Simulation summary

trigonal In₃Te₂ (indium telluride) (No. 164) | r2SCAN+rVV10 | formation energy: -0.3 eV/atom
AgZn2AlS4 (I-42m) | HSE06 hybrid DFT | formation energy: -0.9 eV/atom
orthorhombic BaLa₂O₄ (barium lanthanum oxide) (No. 62) | r2SCAN+rVV10 | formation energy: -3.5 eV/atom
monoclinic Se4 Te2 W3 (No. 12) | r2SCAN meta-GGA | formation energy: -0.4 eV/atom
monoclinic Ag1 Al1 Ga1 K1 O4 (No. 7) | r2SCAN meta-GGA | formation energy: -2.0 eV/atom
Ni2FeO4 (Fd-3m) | r2SCAN meta-GGA | formation energy: -1.4 eV/atom
monoclinic K₂CaSnF₆ (potassium calcium tin fluoride) (No. 7) | r2SCAN+rVV10 | formation energy: -3.2 eV/atom
triclinic Ag32 As1 N15 O16 S8 (No. 1) | r2SCANh | formation energy: 0.0 eV/atom